DFT results

Task: estimate the r²SCAN+U result for Cu$_{5}$Na$_{2}$Si$_{4}$O$_{14}$ in P$\bar{1}$, no. 2.
Answer: mean atoms-in-molecules (AIM) basin volume for Na 8.0 Å^3, mean atoms-in-molecules (AIM) basin volume for Cu 11.6 Å^3, mean atoms-in-molecules (AIM) basin volume for Si 2.8 Å^3 and mean atoms-in-molecules (AIM) basin volume for O 15.0 Å^3

Q: What does DFT-r2SCAN give for SnSr$_{2}$BaO$_{5}$ in Immm, no. 71?
A: The mean atoms-in-molecules (AIM) basin volume for Ba is 25.1 Å^3, the mean atoms-in-molecules (AIM) basin volume for Sr is 17.0 Å^3, the mean atoms-in-molecules (AIM) basin volume for Sn is 9.6 Å^3 and the mean atoms-in-molecules (AIM) basin volume for O is 15.3 Å^3.

Task: estimate the r²SCAN+rVV10 result for GaBi$_{3}$Te$_{6}$ in Cmc2$_{1}$, no. 36.
Answer: mean atoms-in-molecules (AIM) basin volume for Bi 27.5 Å^3, mean atoms-in-molecules (AIM) basin volume for Ga 18.6 Å^3 and mean atoms-in-molecules (AIM) basin volume for Te 39.9 Å^3

Task: estimate the DFT-r2SCAN result for SnPd$_{7}$Sb$_{2}$Te$_{2}$ in I4/mmm, no. 139.
Answer: mean atoms-in-molecules (AIM) basin volume for Pd 18.0 Å^3, mean atoms-in-molecules (AIM) basin volume for Sn 15.7 Å^3, mean atoms-in-molecules (AIM) basin volume for Sb 25.3 Å^3 and mean atoms-in-molecules (AIM) basin volume for Te 27.6 Å^3

Q: What does DFT-r2SCAN give for Zn$_{4}$Rh$_{4}$La$_{3}$ in Immm, no. 71?
A: The mean atoms-in-molecules (AIM) basin volume for La is 20.9 Å^3, the mean atoms-in-molecules (AIM) basin volume for Rh is 22.7 Å^3 and the mean atoms-in-molecules (AIM) basin volume for Zn is 15.2 Å^3.

Task: estimate the r²SCAN+U+rVV10 result for CrF5 in Pnma.
Answer: mean atoms-in-molecules (AIM) basin volume for Cr 5.9 Å^3 and mean atoms-in-molecules (AIM) basin volume for F 14.7 Å^3

Task: estimate the DFT-r2SCAN result for Ga$_{3}$RhSr in I4mm, no. 107.
Answer: mean atoms-in-molecules (AIM) basin volume for Sr 18.5 Å^3, mean atoms-in-molecules (AIM) basin volume for Rh 23.8 Å^3 and mean atoms-in-molecules (AIM) basin volume for Ga 19.5 Å^3

Q: What does r²SCAN+rVV10 give for PbCl$_{4}$ in C2/c, no. 15?
A: The mean atoms-in-molecules (AIM) basin volume for Pb is 21.0 Å^3 and the mean atoms-in-molecules (AIM) basin volume for Cl is 31.6 Å^3.

Task: estimate the DFT-r2SCAN result for Sc$_{2}$SrBa$_{2}$O$_{6}$ in I4/mmm, no. 139.
Answer: mean atoms-in-molecules (AIM) basin volume for Ba 23.9 Å^3, mean atoms-in-molecules (AIM) basin volume for Sr 16.2 Å^3, mean atoms-in-molecules (AIM) basin volume for Sc 9.3 Å^3 and mean atoms-in-molecules (AIM) basin volume for O 15.5 Å^3

Q: What does DFT-r2SCAN give for Zn$_{2}$CuPd$_{4}$La in R$\bar{3}$m, no. 166?
A: The mean atoms-in-molecules (AIM) basin volume for La is 22.0 Å^3, the mean atoms-in-molecules (AIM) basin volume for Pd is 19.2 Å^3, the mean atoms-in-molecules (AIM) basin volume for Cu is 11.2 Å^3 and the mean atoms-in-molecules (AIM) basin volume for Zn is 12.8 Å^3.

Task: estimate the DFT-r2SCAN result for Hf3Ir5B2 in P4/mbm.
Answer: mean atoms-in-molecules (AIM) basin volume for Hf 11.8 Å^3, mean atoms-in-molecules (AIM) basin volume for Ir 18.8 Å^3 and mean atoms-in-molecules (AIM) basin volume for B 7.3 Å^3

Task: estimate the DFT-r2SCAN result for AuNi$_{3}$YB in P6/mmm, no. 191.
Answer: mean atoms-in-molecules (AIM) basin volume for Y 14.5 Å^3, mean atoms-in-molecules (AIM) basin volume for Ni 12.8 Å^3, mean atoms-in-molecules (AIM) basin volume for Au 20.2 Å^3 and mean atoms-in-molecules (AIM) basin volume for B 7.8 Å^3